First-principles data

3C-silicon carbide [#216], pair made of Si-site P and a Si-site vacancy, 3C polytype, charge -1, spin 1, about Cs symmetry by PBEsol on HSE06 geometries (remark: such values missed their lab check; not corrected for spin contamination; values under 150 MHz may be the supercell's) -> DSS 1726 MHz, magnitude of the transverse zero-field splitting from dipolar spin-spin coupling alone 43 MHz
isolated Sb adatom at the A-type step (square microfacet) of Ag(111) by transition-state theory on RPBE with r2SCAN+rVV10's prefactor (remark: the same calculation in r2SCAN+rVV10 missed its lab check on barriers; only a scale, as the barrier is under 3 kT) -> rate constant k(25 °C) per path for terrace hops 1.5e+11 s⁻¹, rate constant k(100 °C) per path for terrace hops 2.5e+11 s⁻¹, rate constant k(250 °C) per path for terrace hops 4.5e+11 s⁻¹, rate constant k(400 °C) per path for terrace hops 6.2e+11 s⁻¹
Ru(0001) surface with a 1/4 ML p(2×2) oxygen adlayer in hcp hollow sites, Cl atom (in CH3ClSi; bonded to Si, and to Ru of the surface) of reacted SiMeCl3 (split into CH3ClSi (on O and Ru) and 2 × Cl (on Ru)), coverage 0.99 per nm² by RPBE ΔSCF on r2SCAN+rVV10 geometries (remark: its lab check passed, but had no case like this; other products may be lower) -> Cl 2p3/2 core-level binding energy (CLBE, Fermi-level reference, aligned to one measured peak) 198.79 eV
a-InGaZnO (In:Ga:Zn = 1:1:4), Zn atom (bonded to 4 O; 3.72 Å from the defect) at interstitial H (charge -1; as H on metal; nearest metals Zn at 1.7 Å, In at 2.0 Å, Zn at 2.8 Å, In at 3.3 Å and Zn at 3.4 Å) by DFT (r2SCAN) (remark: such values missed their lab check; a learned potential made the glass; usually not the lowest form at this charge) -> ⁶⁷Zn NMR quadrupolar coupling parameter C_Q 47.3 MHz, EFG asymmetry parameter η 0.33